Computed values

| compound | space group | method | net moment [μB per atom] |
|---|---|---|---|
| Li15FeO7N | No. 8 | r2SCAN meta-GGA | 0.00 |
| VCr2C2H | P-3m1 | DFT (PBEsol) | 0.00 |
| Y5W4Mo2O26 (yttrium tungsten molybdenum oxide) | No. 1 | r2SCAN+U | 0.00 |
| HeBa4Sc4O10 | No. 123 | r2SCAN meta-GGA | 0.00 |
| Zr3Si3TeSe2 | No. 129 | r2SCAN+rVV10 | 0.00 |
| PtRuCl6 | Fdd2 | r2SCAN+U | 0.00 |
| Ti4GaGe3Sb3Te | No. 115 | r2SCAN meta-GGA | 0.00 |
| RbAl2SbTe2 | No. 115 | HSE06+D3 | 0.00 |
| CuAu-ordered In0.5Ga0.5P | No. 115 | r2SCANh | 0.00 |
| GeSeS | No. 137 | r2SCAN meta-GGA | 0.00 |
| Sr26Zn12HfO40 (strontium zinc hafnium oxide) | No. 8 | r2SCAN meta-GGA | 0.00 |
| Na4YNbO6 | C2 | DFT (PBEsol) | 0.00 |
| Pd12Cu3Sb4 (palladium copper antimonide) | No. 220 | r2SCAN meta-GGA | 0.00 |
| CuZn2GaTe4 (copper zinc gallium telluride) | No. 121 | HSE06+D3 | 0.00 |
| perovskite CaNiH3 | - | r2SCAN meta-GGA | 0.00 |
| intermetallic Pt2ZnAl | No. 123 | r2SCAN+rVV10 | 0.00 |